DFT results

crystal & symmetry & method & result & lab value \\
\hline
Sc2SrTe4 & Pnma, #62 & r2SCAN meta-GGA & mass per unit volume 5.24 g/cm3; energy above the convex hull of competing phases 0 meV atom⁻¹; cohesive energy 4.32 eV atom⁻¹ & - \\
NiFe5 & P-3m1, #164 & r2SCAN meta-GGA & mass per unit volume 8.06 g/cm3; energy above the convex hull of competing phases 9 meV atom⁻¹; cohesive energy 4.71 eV atom⁻¹; DOS(EF) 0.41 per eV per atom & - \\
Mo5Ti & C2/m, #12 & r2SCAN meta-GGA & mass per unit volume 9.36 g/cm3; energy above the convex hull of competing phases 2 meV atom⁻¹; cohesive energy 5.59 eV atom⁻¹; DOS(EF) 0.53 per eV per atom & - \\
Zn4SeS3 & I-42m & r2SCAN meta-GGA & mass per unit volume 4.46 g/cm3; energy above the convex hull of competing phases 6 meV atom⁻¹; cohesive energy 3.10 eV atom⁻¹ & - \\
TiCuSiAs & P4/nmm & r2SCAN meta-GGA & mass per unit volume 6.11 g/cm3; energy above the convex hull of competing phases 47 meV atom⁻¹; cohesive energy 4.54 eV atom⁻¹; DOS(EF) 0.24 per eV per atom & - \\
α-Ta2C & P-3m1, #164 & r2SCAN+rVV10 & mass per unit volume 15.09 g/cm3; energy above the convex hull of competing phases -106 meV atom⁻¹; cohesive energy 8.85 eV atom⁻¹; DOS(EF) 0.21 per eV per atom & density 15.05 g/cm³ (Mo2C type, x-ray); Ta2C (hexagonal): cohesive energy 8.58 eV per atom (atomization energy from thermochemical data at 298 K) \\
ordered Ta0.5Nb0.5O2 & C2/m, #12 & r2SCAN meta-GGA & mass per unit volume 6.90 g/cm3; energy above the convex hull of competing phases 58 meV atom⁻¹; cohesive energy 7.11 eV atom⁻¹ & - \\
V2Ti3Ge3 & P63/mcm, #193 & DFT (PBEsol) & mass per unit volume 6.54 g/cm3; energy above the convex hull of competing phases -20 meV atom⁻¹; DOS(EF) 0.81 per eV per atom & - \\
chalcopyrite ZnGeP2 & - & r2SCAN meta-GGA & mass per unit volume 4.17 g/cm3; energy above the convex hull of competing phases -42 meV atom⁻¹; cohesive energy 3.32 eV atom⁻¹ & density 4.146 g/cm³ (single crystal) \\
double perovskite TaYSr2O6 & - & r2SCAN meta-GGA & mass per unit volume 6.38 g/cm3; energy above the convex hull of competing phases -45 meV atom⁻¹; cohesive energy 6.74 eV atom⁻¹ & - \\
Cu2TeCl & I-42d, #122 & r2SCAN+rVV10 & mass per unit volume 5.44 g/cm3; energy above the convex hull of competing phases 100 meV atom⁻¹; cohesive energy 3.28 eV atom⁻¹; DOS(EF) 0.88 per eV per atom & - \\
AlPd2Er6 & Immm, #71 & r2SCAN meta-GGA & mass per unit volume 9.15 g/cm3; energy above the convex hull of competing phases 13 meV atom⁻¹; DOS(EF) 0.67 per eV per atom & - \\
ZnGaAlO4 & Imma & r2SCAN meta-GGA & mass per unit volume 5.44 g/cm3; energy above the convex hull of competing phases 8 meV atom⁻¹; cohesive energy 5.20 eV atom⁻¹ & - \\
MoMg3O6 & R-3, #148 & r2SCAN meta-GGA & mass per unit volume 4.07 g/cm3; energy above the convex hull of competing phases 61 meV atom⁻¹; cohesive energy 5.40 eV atom⁻¹ & - \\
CuBa2O2Se & C2/m, #12 & r2SCAN meta-GGA & mass per unit volume 4.71 g/cm3; energy above the convex hull of competing phases 91 meV atom⁻¹; cohesive energy 4.65 eV atom⁻¹ & - \\
Ni16Sc6Ge7 & Fm-3m, #225 & r2SCAN meta-GGA & mass per unit volume 7.40 g/cm3; energy above the convex hull of competing phases -24 meV atom⁻¹; cohesive energy 4.94 eV atom⁻¹; DOS(EF) 0.66 per eV per atom & - \\
Ga3NiHf2 & R-3m, #166 & r2SCAN meta-GGA & mass per unit volume 11.00 g/cm3; energy above the convex hull of competing phases 68 meV atom⁻¹; cohesive energy 4.84 eV atom⁻¹; DOS(EF) 0.28 per eV per atom & - \\
Nb2In2O7 & P1, #1 & r2SCAN meta-GGA & mass per unit volume 5.21 g/cm3; cohesive energy 5.64 eV atom⁻¹ & - \\
CrLa2O6 & C2/c, #15 & r2SCAN+rVV10 & mass per unit volume 5.59 g/cm3; energy above the convex hull of competing phases -93 meV atom⁻¹; cohesive energy 6.34 eV atom⁻¹ & - \\
PrPd2As2 & I4/mmm & r2SCAN meta-GGA & mass per unit volume 8.68 g/cm3; energy above the convex hull of competing phases 28 meV atom⁻¹; DOS(EF) 0.28 per eV per atom & - \\
InAlSe3 & P61 & r2SCAN+rVV10 & mass per unit volume 4.74 g/cm3; energy above the convex hull of competing phases -13 meV atom⁻¹; cohesive energy 3.75 eV atom⁻¹ & - \\
YPdAl4Ge2 & R-3m & r2SCAN meta-GGA & mass per unit volume 4.80 g/cm3; energy above the convex hull of competing phases -53 meV atom⁻¹; cohesive energy 4.40 eV atom⁻¹; DOS(EF) 0.19 per eV per atom & - \\
In3Co & P42/mnm, #136 & r2SCAN meta-GGA & mass per unit volume 8.17 g/cm3; cohesive energy 2.99 eV atom⁻¹; DOS(EF) 0.23 per eV per atom & - \\
ordered ZnTe0.125Se0.875 & P-4m2, #115 & r2SCAN meta-GGA & mass per unit volume 5.33 g/cm3; energy above the convex hull of competing phases 10 meV atom⁻¹; cohesive energy 2.79 eV atom⁻¹ & - \\